Computed values

crystal, system, method, remark, "O K-edge XAS onset energy averaged over the 6 sites coordinated by 1 In, 1 Ga and 1 Zn (at a cross section of 0.25 Mb, broadened by 1 eV, aligned to the experimental ZnO peak) [eV]", "O K-edge XAS centroid (528–548 eV, 1 eV broadening, calibrated to the measured ZnO peak, averaged over 31 sites) [eV]", "spectral centre of mass of the O K-edge absorption (528 to 548 eV, 1 eV smearing, calibrated using the measured peak of ZnO, minimum among 31 sites) [eV]", "highest of 31 site-resolved oxygen K-edge absorption centroids (taken from 528 to 548 eV, spectra broadened by 1 eV and calibrated to the experimental ZnO peak) [eV]", 1-sigma spread of the intensity-weighted mean energy of the O K-edge absorption over 31 sites [eV]
amorphous InGaZnO4 (cooled at 3 K/ps), O atom (of those within 4 Å) whose 1s level changes most at an O vacancy (charge 0), r2SCAN with half a core hole, such values missed their lab check; a learned potential made the glass; some sites may ionize in a larger cell; some sites include a lasting rearrangement of the glass, 531.41, 538.76, 537.94, 539.35, 0.33